Within r2SCAN, a monovacancy on the (111) surface of bcc molybdenum (unreconstructed) (remark: not checked against measurements; this ideal face wouldn't be stable in equilibrium) is found to have a Vineyard prefactor of 54 THz and a magnitude of the imaginary frequency at the saddle point of 1.4 THz. Within r2SCAN, the Ni surface vacancy on CsCl-structured NiAl(211) with mixed Al–Ni termination (unreconstructed) (remark: not checked against measurements) is found to have a Vineyard frequency prefactor, hop along [01-1] of 16 THz and a ν_imag at the saddle point (magnitude), along [01-1] of 2.3 THz. Within r2SCAN, the Si adatom on the Os/Si-terminated (110) surface of CsCl-type OsSi (unreconstructed) (remark: not checked against measurements; this ideal face wouldn't be stable in equilibrium; uses lower magnetic states in which it wasn't relaxed) is found to have a Vineyard frequency prefactor, hop along [001] of 0.70 THz and a ν_imag at the saddle point (magnitude), along [001] of 2.6 THz. a surface Al vacancy on C2/m CuAl(100) with Al/Cu termination (ideally truncated crystal, lowest-energy surface termination, cell angle beta of 125 degrees) was studied in r2SCAN (remark: not checked against measurements; its lowest form is Al vacancy plus Cu vacancy plus Cu adatom; this ideal face wouldn't be stable in equilibrium), where its Vineyard frequency prefactor, hop along [0-10] equals 46 THz and its ν_imag at the saddle point (magnitude), along [0-10] equals 3.5 THz. Within r2SCAN, an isolated Ca adatom on C15-type Al₂Ca(100) with Ca termination (ideal bulk truncation, energetically most favorable termination) (remark: not checked against measurements; uses lower magnetic states in which it wasn't relaxed; this ideal face wouldn't be stable in equilibrium) is found to have a Vineyard attempt frequency (along the slower of two perpendicular surface axes) of 2.1 THz and a magnitude of the saddle's imaginary frequency (along the slower of two perpendicular surface axes) of 0.8 THz. Within r2SCAN, the Al adatom on the Al/Ru-terminated (110) surface of Os₂Al₃-type Ru₂Al₃ (unreconstructed) (remark: not checked against measurements; a lower path may exist; this ideal face wouldn't be stable in equilibrium; uses lower magnetic states in which it wasn't relaxed) is found to have a Vineyard attempt frequency across [-110] of 30 THz and a magnitude of the imaginary mode frequency at the saddle point for the hop across [-110] of 3.3 THz. the Co adatom on Si-terminated fluorite CoSi2(311) (ideal cut, lowest-energy termination) was studied in r2SCAN (remark: not checked against measurements; its lowest form is Si vacancy plus Si adatom plus Co adatom; the vibrations may not be converged with the k-points; the vibrations' electronic state is unsure; this ideal face wouldn't be stable in equilibrium), where its Vineyard frequency prefactor, hop along [0-11] equals 27 THz. Within r2SCAN, the Ni vacancy on Ni/Si-terminated δ-Ni2Si(001) (ideal cut, lowest-energy termination) (remark: not checked against measurements; a lower path may exist; a lower form of the defect may exist; this ideal face wouldn't be stable in equilibrium) is found to have a Vineyard attempt frequency across [010] of 850 THz and a magnitude of the imaginary mode frequency at the saddle point for the hop across [010] of 3.5 THz. the Rh surface vacancy on Rh/Si-terminated B20-RhSi(100) (ideal bulk truncation, energetically most favorable termination) was studied in r2SCAN (remark: not checked against measurements), where its Vineyard attempt frequency (along the faster of two perpendicular surface axes) equals 31 THz and its magnitude of the saddle's imaginary frequency (along the faster of two perpendicular surface axes) equals 3.3 THz. Within r2SCAN, an isolated Ti adatom on C54-structured TiSi₂(111) with Si termination (top atoms shifted to the lowest form found in the cut's own cell, with a the shortest axis and c the longest) (remark: not checked against measurements; a lower path may exist; the path runs obliquely to this direction) is found to have a Vineyard attempt frequency across [-110] of 16 THz and a magnitude of the imaginary mode frequency at the saddle point for the hop across [-110] of 3.5 THz. the Al adatom on Al-terminated θ-CuAl2(211) (ideal bulk truncation, energetically most favorable termination) was studied in r2SCAN (remark: not checked against measurements; this ideal face wouldn't be stable in equilibrium), where its Vineyard attempt frequency across [-111] equals 68 THz and its magnitude of the imaginary mode frequency at the saddle point for the hop across [-111] equals 1.3 THz. Within r2SCAN, the V_Y defect in hexagonal Al₃Y (space group P6₃/mmc) (remark: not checked against measurements; a lower path may exist; an unusually large prefactor, for which the harmonic approximation is untested) is found to have a Vineyard attempt frequency along c of 3500 THz.